First-principles data

B absorbed interstitially just under the (0001) surface of Ru, B areal density 1.7 nm⁻², energetically preferred site between 2.15 and 4.3 Å deep by BEEF-vdW on rescaled rev-vdW-DF2 geometries (remark: the same calculation in rev-vdW-DF2 missed its lab check on pure metals) => absorption energy of B relative to BH3(g) − 3/2 H2(g) (negative = exothermic) 0.16 eV, energy relative to adsorbed B 1.02 eV
subsurface P interstitial in NiSi(111) (Ni/Si termination), axes b < a < c, 1.3 P atoms/nm², most stable site 2.15 to 4.3 Å deep by RPBE on rescaled rev-vdW-DF2 geometries (remark: the same calculation in rev-vdW-DF2 missed its lab check on pure metals; metastable, as a structure with a displaced host atom lies over 1 eV lower) => absorption energy of P relative to PH3(g) − 3/2 H2(g) (negative = exothermic) 3.39 eV, energy relative to adsorbed P 4.28 eV
interstitial H in the subsurface of Al-terminated RuAl(100), H areal density 1.4 nm⁻², energetically preferred site between 2.15 and 4.3 Å deep by BEEF-vdW on rescaled rev-vdW-DF2 geometries (remark: the same calculation in rev-vdW-DF2 missed its lab check on pure metals) => absorption energy of H relative to ½ H2(g) (negative = exothermic) 0.60 eV, energy relative to adsorbed H 0.83 eV
interstitial O in the subsurface of Si-terminated NiSi2(111), O: 2.0 at./nm², strongest-binding site ≤ 2.58 Å deep by RPBE on rescaled rev-vdW-DF2 geometries (remark: the same calculation in rev-vdW-DF2 missed its lab check on pure metals) => O incorporation energy referenced to gaseous H2O minus H2 (negative means exothermic) 1.26 eV, energy relative to adsorbed O 0.95 eV
subsurface interstitial Cl under the Al/Sc-terminated Al3Sc(111) surface, 1.1 Cl atoms/nm², most stable site 2.15 to 4.3 Å deep by BEEF-vdW on rescaled rev-vdW-DF2 geometries (remark: the same calculation in rev-vdW-DF2 missed its lab check on pure metals; a host atom moved far off its site) => energy change on inserting one Cl atom into the solid from gaseous HCl with evolution of ½ H2 gas (negative if energy is released) 3.73 eV, energy relative to adsorbed Cl 5.30 eV
interstitially dissolved carbon just under the stepped (211) face of iridium, C areal density 1.4 nm⁻², energetically preferred site between 2.15 and 4.3 Å deep by RPBE on rescaled rev-vdW-DF2 geometries (remark: the same calculation in rev-vdW-DF2 missed its lab check on pure metals) => absorption energy (C referenced to gas-phase CH4 − 2 H2, negative = exothermic) 3.77 eV, energy relative to adsorbed C 2.27 eV
N absorbed interstitially just under the (111) surface of Cu, N areal density 2.0 nm⁻², energetically preferred site between 2.15 and 4.3 Å deep by r2SCAN+rVV10 on rescaled rev-vdW-DF2 geometries (remark: the same calculation in rev-vdW-DF2 missed its lab check on pure metals) => absorption energy of N relative to NH3(g) − 3/2 H2(g) (negative = exothermic) 2.92 eV, energy relative to adsorbed N 0.65 eV
Si-terminated tetragonal WSi2(112) with subsurface interstitial O, O: 1.2 at./nm², strongest-binding site ≤ 2.15 Å deep by r2SCAN+rVV10 on rescaled rev-vdW-DF2 geometries (remark: the same calculation in rev-vdW-DF2 missed its lab check on pure metals; a host atom moved far off its site) => O incorporation energy referenced to gaseous H2O minus H2 (negative means exothermic) 1.98 eV, energy relative to adsorbed O 3.14 eV
C absorbed interstitially just under the (100) surface of Rh, C: 1.7 at./nm², strongest-binding site ≤ 2.15 Å deep by RPBE on rescaled rev-vdW-DF2 geometries (remark: the same calculation in rev-vdW-DF2 missed its lab check on pure metals) => absorption energy (C referenced to gas-phase CH4 − 2 H2, negative = exothermic) 2.23 eV, energy relative to adsorbed C 1.29 eV
interstitial C in the subsurface of Si-terminated IrSi(011), axes b < a < c, 1.3 C atoms/nm², most stable site 2.15 to 4.3 Å deep by BEEF-vdW on rescaled rev-vdW-DF2 geometries (remark: the same calculation in rev-vdW-DF2 missed its lab check on pure metals; a whole plane shifted sideways, so it may depend on the slab's size) => absorption energy (C referenced to gas-phase CH4 − 2 H2, negative = exothermic) 3.61 eV, energy relative to adsorbed C 0.80 eV
interstitially dissolved hydrogen just under the stepped (321) face of molybdenum, H: 1.8 at./nm², strongest-binding site ≤ 2.15 Å deep by BEEF-vdW on rescaled rev-vdW-DF2 geometries (remark: the same calculation in rev-vdW-DF2 missed its lab check on pure metals) => absorption energy of H relative to ½ H2(g) (negative = exothermic) 0.74 eV, energy relative to adsorbed H 1.38 eV
H absorbed interstitially just under the (110) surface of W, H areal density 1.8 nm⁻², energetically preferred site between 2.15 and 4.3 Å deep by r2SCAN+rVV10 on rescaled rev-vdW-DF2 geometries (remark: the same calculation in rev-vdW-DF2 missed its lab check on pure metals) => absorption energy of H relative to ½ H2(g) (negative = exothermic) 0.92 eV, energy relative to adsorbed H 1.76 eV
Si-terminated C54-TiSi2(111) with subsurface interstitial F, axes a < b < c, 1.5 F atoms/nm², most stable site 2.15 to 4.3 Å deep by RPBE on rescaled rev-vdW-DF2 geometries (remark: the same calculation in rev-vdW-DF2 missed its lab check on pure metals; the clean surface is partly reconstructed; a host atom moved far off its site) => energy change on inserting one F atom into the solid from gaseous HF with evolution of ½ H2 gas (negative if energy is released) 2.27 eV, energy relative to adsorbed F 3.29 eV
interstitial F in the subsurface of Si-terminated TaSi2(10-12), F areal density 1.0 nm⁻², energetically preferred site between 2.15 and 4.3 Å deep by BEEF-vdW on rescaled rev-vdW-DF2 geometries (remark: the same calculation in rev-vdW-DF2 missed its lab check on pure metals; a host atom moved far off its site) => energy change on inserting one F atom into the solid from gaseous HF with evolution of ½ H2 gas (negative if energy is released) 2.70 eV, energy relative to adsorbed F 3.90 eV
subsurface H interstitial in NiAl(110) (Al/Ni termination), H areal density 1.4 nm⁻², energetically preferred site between 2.15 and 4.3 Å deep by BEEF-vdW on rescaled rev-vdW-DF2 geometries (remark: the same calculation in rev-vdW-DF2 missed its lab check on pure metals) => absorption energy of H relative to ½ H2(g) (negative = exothermic) 0.99 eV, energy relative to adsorbed H 1.16 eV
atomic chlorine incorporated interstitially just below the Al-terminated (001) facet of θ-CuAl2, Cl: 1.4 at./nm², strongest-binding site ≤ 2.15 Å deep by r2SCAN+rVV10 on rescaled rev-vdW-DF2 geometries (remark: the same calculation in rev-vdW-DF2 missed its lab check on pure metals) => energy change on inserting one Cl atom into the solid from gaseous HCl with evolution of ½ H2 gas (negative if energy is released) 2.69 eV, energy relative to adsorbed Cl 4.29 eV
Si absorbed interstitially just under the (110) surface of Ta, Si areal density 1.6 nm⁻², energetically preferred site between 2.15 and 4.3 Å deep by r2SCAN+rVV10 on rescaled rev-vdW-DF2 geometries (remark: the same calculation in rev-vdW-DF2 missed its lab check on pure metals; metastable, as a structure with a displaced host atom lies over 1 eV lower) => absorption energy (Si taken from solid Si, negative if exothermic) 2.33 eV, energy relative to adsorbed Si 3.10 eV
Si-terminated tetragonal MoSi2(112) with subsurface interstitial O, O areal density 1.2 nm⁻², energetically preferred site between 2.15 and 4.3 Å deep by r2SCAN+rVV10 on rescaled rev-vdW-DF2 geometries (remark: the same calculation in rev-vdW-DF2 missed its lab check on pure metals) => O incorporation energy referenced to gaseous H2O minus H2 (negative means exothermic) 2.79 eV, energy relative to adsorbed O 3.79 eV
subsurface C interstitial in CoSi(100) (Co/Si termination), C areal density 1.3 nm⁻², energetically preferred site between 2.15 and 4.3 Å deep by rev-vdW-DF2 (remark: this method missed its lab check on pure metals; the clean slab may be magnetic) => absorption energy (C referenced to gas-phase CH4 − 2 H2, negative = exothermic) 4.66 eV
subsurface S interstitial in IrAl(110) (Al/Ir termination), S areal density 2.0 nm⁻², energetically preferred site between 2.15 and 4.3 Å deep by r2SCAN+rVV10 on rescaled rev-vdW-DF2 geometries (remark: the same calculation in rev-vdW-DF2 missed its lab check on pure metals; a whole plane shifted sideways, so it may depend on the slab's size) => S incorporation energy referenced to gaseous H2S minus H2 (negative means exothermic) 5.96 eV, energy relative to adsorbed S 7.53 eV
N absorbed interstitially just under the (111) surface of Al, N: 2.0 at./nm², strongest-binding site ≤ 2.15 Å deep by rev-vdW-DF2 (remark: this method missed its lab check on pure metals) => absorption energy of N relative to NH3(g) − 3/2 H2(g) (negative = exothermic) -0.36 eV, energy relative to adsorbed N 0.11 eV
subsurface interstitial H under the Ru/Si-terminated CsCl-type RuSi(110) surface, H areal density 1.4 nm⁻², energetically preferred site between 2.15 and 4.3 Å deep by BEEF-vdW on rescaled rev-vdW-DF2 geometries (remark: the same calculation in rev-vdW-DF2 missed its lab check on pure metals) => absorption energy of H relative to ½ H2(g) (negative = exothermic) 1.62 eV, energy relative to adsorbed H 1.67 eV